Computed values

Compound  Symmetry  Case  Theory  Remark  Result
CCHCHCC* dissociation into CCHCHC* and C* on Rh(211) with 16.9 preadsorbed O atoms per nm²  -  slab cell with a surface area of 1.07 nm²  rev-vdW-DF2  the layer has a lower arrangement that the search missed; the barrier may be too high, as the path starts above the reactants' lowest state; the surface itself rearranges; the layer rearranges into a lower form than its reference; may include a further rebuilding of the surface; the layer is metastable; the barrier may be too low, as DFT didn't follow the whole path  carbon–carbon distance in the transition structure (bond being broken) 2.03 Å; magnitude of the imaginary frequency at the transition state in the rigid-slab approximation 122 cm-1; net Bader charge of the adsorbate at the transition state -0.68 e; ZPE difference between transition state and initial state -0.06 eV
amorphous Zn2SiO4  -  reaction Si-O + HCl → Si-Cl + H-O of one molecule with one Si-O bond, at one 1.61 Å bond picked for a low transition state, with the attacked Si bonded to 4 O, and the leaving O to 1 Si and 2 Zn at angles of 100° and 163° to the bond  r2SCAN on r2SCAN+rVV10 geometries  the same calculation in r2SCAN+rVV10 missed its lab check on reaction energies; a learned potential made the glass; other bonds change too; the search is unsure in glasses with a metal; the molecule splits at another bond first  reaction energy ΔE referenced to the isolated molecule and the bare glass, negative if favorable 1.05 eV
Cl-terminated Ge(001)-(2×1)  -  neutral Te atom on Ge's site, in-plane supercell area 1.28 nm²  r2SCAN+rVV10  this method missed its lab check; includes a rearrangement of the surface  segregation energy to the 3rd atomic layer from the 9th, under a dimer row (negative = energetically favored) -1.02 eV
monoclinic ZrO$_2$  P2$_1$/c  point defect Ru$_{Zr}$, charge +1, spin 3/2, about C1 symmetry, nucleus: Ru with 6 O at 1.87 to 2.06 Å, part of the defect and with the most spin  r2SCAN on HSE06 geometries  -  site spin magnetisation (Voronoi-cell integration) 2.059 electrons
Al$_7$BN$_8$  Cm  point defect C$_{N}$, chemically ordered alloy, host site 2a with 1 B/3 Al coordination, d$_{avg}$ = 1.83 Å, in the growth limit that most favors the defect, μ_C = 0 eV and μ_N = -2.59 eV vs. the elements  r2SCAN with HSE06 band edges  an unsure finite-size correction; the host itself is unstable; the chemical potentials are unsure; not checked against measurements  defect formation energy of the +5 charge state for E$_F$ at the valence band edge -2.04 eV
Mo$_2$C  Pbcn  ζ-Fe$_2$N structure type, a < c < b setting, uniaxial tensile stress along [001] with all other stress components relaxed to zero  DFT-PBEsol  past the first instability in r2SCAN  Cauchy stress at 15% tensile strain 37.2 GPa; Cauchy stress at 17.5% tensile strain 38.5 GPa; Cauchy stress at 20% tensile strain 39.2 GPa; Cauchy stress at 22.5% tensile strain 39.5 GPa; Cauchy stress at 25% tensile strain 39.1 GPa; Cauchy stress at 27.5% tensile strain 37.7 GPa
amorphous In-Ga-O with In:Ga = 2:1  -  O atom (bonded to 2 In and 2 Ga at 1.97 to 2.18 Å), melt-quench model no. 3, without defects  HSE06 on r2SCAN geometries  such values missed their lab check; a learned potential made the glass  ¹⁷O quadrupolar coupling constant C_Q -2.16 MHz
isolated Ti adatom at a close-packed step edge of Ag(100)  -  -  r2SCAN+rVV10  this method missed its lab check on metal adatoms; one such structure, met by chance  adsorption energy relative to the gas-phase atom after incorporation into or restructuring of the surface -3.509 eV
cleavage of the B–O bond by H$_3$PO$_4$ in water for the B(OH)$_2$-OB(OH)$_2$ cluster model of B$_2$O$_3$  -  microsolvated by 3 extra waters, 1 mol/L etchant, associative route  LC-ωPBE-D3(BJ)/SMD//B3LYP-D4  this method missed its lab check  Gibbs energy change from the separated reactants to the first intermediate (adduct) at 25 °C 31.6 kJ mol⁻¹
GaN  P6$_3$mc  Cu interstitial at the c-screw threading dislocation, screw dislocation, b = [0001], line parallel to b, lowest-energy core configuration found, 1 defect per 10.4 Å of dislocation length  HSE06 on r2SCAN geometries  not checked against measurements  lowest-formation-energy charge state in the dislocation core, E$_F$ at midgap 1 e; most stable charge state in the bulk with the Fermi level at mid-gap 1 e; charge transition level ε(+1/-1) at the dislocation core, relative to the bulk VBM 2.31 eV; charge transition level ε(-1/-2) at the dislocation core, relative to the bulk VBM 2.81 eV
alpha-Al2O3  R-3c  Au on Al's site, charge +1, spin 1/2, about C1 symmetry, nucleus: O with 3 Al at 1.87 to 2.02 Å and 1 Au at 1.98 Å, 1.98 Å from the atom with the most spin  DFT-HSE06  -  ¹⁷O principal hyperfine coupling constant (smallest in magnitude) -6.49 MHz; principal component of A(¹⁷O) with the second-largest magnitude -6.54 MHz; ¹⁷O HFC principal value A$_{ii}$ (greatest in magnitude) -23.6 MHz; core-polarization contribution to the ¹⁷O isotropic hyperfine coupling constant 4.00 MHz
V_O defect in amorphous In-Zn oxide, In/Zn = 1/1  -  162-atom supercell, sample 3, E$_F$ at the CBM, referenced to ½O$_2$  HISS  a learned potential made the glass; not checked against measurements  ΔE$_f$ of the most stable configuration among the sites, q = 0 2.23 eV
a 4-atom Ru cluster on θ-TaN(0001), with a full layer of NH in the places of the next N  -  -  DFT-PBEsol  an idealized termination; the same calculation in r2SCAN+rVV10 missed its lab check; reactions weren't searched for, so a lower one may exist  energy of the surface-bond-breaking configuration relative to the lowest-energy intact configuration -2.73 eV
OH-functionalized amorphous InGaZnO$_4$ (6.9 groups/nm²)  -  reaction O-H* + GaMe3 → O-GaMe2* + CH4 (first ligand exchange), A$_{cell}$ = 1.16 nm²  r2SCAN+rVV10  one patch of a glass that a learned potential made  zero-point correction to the barrier height measured from the adsorbed reactants -0.11 eV; ZPE(TS) − ZPE(separated reactants) -0.05 eV; ZPE(adsorbed pre-reaction complex) − ZPE(separated reactants) 0.06 eV; zero-point vibrational energy (ZPVE) correction to the energy of reaction, from separated reactants to separated products 0.01 eV
amorphous In-Zn-O with In:Zn = 1:2  -  O atom (bonded to 1 In and 3 Zn; 3.42 Å from the defect) at an O vacancy holding one H (charge +1; as H on metal; the missing O was bonded to 2 In and 2 Zn; nearest metals Zn at 1.9 Å, In at 2.3 Å, Zn at 2.6 Å, In at 2.7 Å and Zn at 3.1 Å)  DFT-r2SCAN  such values missed their lab check; a learned potential made the glass  ¹⁷O quadrupolar coupling constant C_Q -1.09 MHz; electric field gradient asymmetry parameter 0.67
AuSn  P6$_3$/mmc  NiAs-type, (0001)[1$\bar{1}$00] shear, other stress components relaxed  DFT-r2SCAN  -  modulus of rigidity at low strain 27.6 GPa
ordered Mg$_{0.25}$Zn$_{0.75}$Se  P$\bar{4}$3m  point defect Sb$_{Se}$, ordered alloy, chemical potentials referenced to the elemental phases  DFT-HSE06  not checked against measurements  formation energy ΔE$_f$ with the Fermi level at the center of the bandgap 3.06 eV; favoured charge state with the Fermi energy at the middle of the band gap -1 e; defect formation energy of the +4 charge state for E$_F$ at the valence band edge 1.65 eV; defect formation energy of the +3 charge state for E$_F$ at the valence band edge 1.73 eV; defect formation energy of the +1 charge state for E$_F$ at the valence band edge 2.48 eV; defect formation energy of the 0 charge state for E$_F$ at the valence band edge 3.07 eV
bare Ge(100), with buckled dimers (p(2×2))  -  intact adsorbed WF6, coverage 0.78 per nm²  r2SCAN on r2SCAN+rVV10 geometries  partly dissociated, with a bond stretched by over 18%  vacuum-level shift upon adsorption (vs. the adsorbate-free surface) 0.79 eV
Si–N bond rupture upon HF attack on the silicon nitride model compound SiF$_3$-NHSiH$_3$ in aqueous media  -  microsolvated by 2 extra waters, 1 mol/L etchant, associative route  r2SCAN-D4/SMD//B3LYP-D4  this method missed its lab check  ΔG$_{RC}$ relative to isolated reactants (T = 25 °C) 22.9 kJ mol⁻¹; relative Gibbs energy of TS1 (Si-F bond forming and H transfer, 25 °C, separated reactants taken as zero) 22.7 kJ mol⁻¹; Gibbs energy change from the separated reactants to the first intermediate (adduct) at 25 °C 3.4 kJ mol⁻¹; Gibbs energy ΔG of the 2nd intermediate (addition complex) relative to the infinitely separated reactants at 25 °C -27.5 kJ mol⁻¹; ΔG‡ for Si-O bond formation via TS3 measured from the separated reactants at 25 °C -18.4 kJ mol⁻¹; Gibbs free energy of the third intermediate (adduct) relative to the separated reactants at 25 °C -54.0 kJ mol⁻¹
amorphous In-Ga-O with In:Ga = 1:2  -  O atom (neighbours Ga at 1.85 Å (which has 4 O), Ga at 1.87 Å (4 O), In at 2.21 Å (5 O); 3.74 Å from the defect) at an O vacancy holding one H (charge +1; as H on metal; the missing O was bonded to 1 In and 2 Ga; nearest metals Ga at 1.8 Å, Ga at 1.9 Å, In at 2.1 Å, Ga at 3.0 Å and Ga at 3.3 Å)  DFT-r2SCAN  not checked against measurements; a learned potential made the glass; without the cell's charged background, about 0.2 eV higher per unit of positive charge; with the core hole its sign may differ  O 1s XPS binding energy shift (initial-state approximation) referenced to the mean of all O sites in the defect-free film 0.28 eV; initial-state O 1s core-level binding energy shift relative to the same atom in the defect-free structure 0.90 eV
wurtzite ZnO  P6$_3$mc  Ag$_{Zn}$–V$_{Zn}$ complex, charge +1, spin 1, about C1 symmetry, nucleus: O with 3 Zn at 2.01 Å, with the most spin  DFT-HSE06  the ground state is unsure  ¹⁷O hyperfine coupling (A$_{xx}$ + A$_{yy}$ + A$_{zz}$)/3 -27.0 MHz; A$_{dip}$(¹⁷O) (A∥ = A$_{iso}$ + 2A_dip) -63.4 MHz; C$_Q$(¹⁷O) -13.5 MHz; asymmetry parameter η 0.02; site spin magnetisation (Voronoi-cell integration) 0.867 electrons; local s-channel spin population (PAW-sphere projection) 0.013 electrons
rhombohedral perovskite LaAlO$_3$  -  N$_{O}$–Si$_{Al}$ complex, most stable geometry for each charge state  DFT-HSE06  rough, as the host's stress is far from linear; it may have changed its form; not checked against measurements  change in defect formation energy at -2% biaxial strain in the (001) plane for charge state 0 -102 meV
ZB InP  -  point defect Ag$_{In}$, total spin moment of 2 μB in the 0 charge state and 1 μB in the -1 charge state  DD-r2SCAN  such values missed their lab check  vertical PL energy, conduction band electron captured by the defect at q = 0 0.97 eV; Franck-Condon photoionization energy for electron release from charge -1 1.18 eV; vertical emission energy for radiative capture of a hole by the defect in charge state -1 0.30 eV; vertical photoionization energy for hole emission from charge state 0 0.51 eV
antipolar orthorhombic Pbca HfO$_2$ with cation fractions of 6.25% barium and 6.25% molybdenum  -  0 GPa, Hf$_{28}$Ba$_2$Mo$_2$O$_{64}$ quasirandom supercell, single configuration  DFT (LDA)  not checked against measurements  shortest lattice parameter of the pseudocubic cell 5.003 Å; intermediate pseudocubic lattice parameter 5.050 Å; longest pseudocubic lattice constant 5.196 Å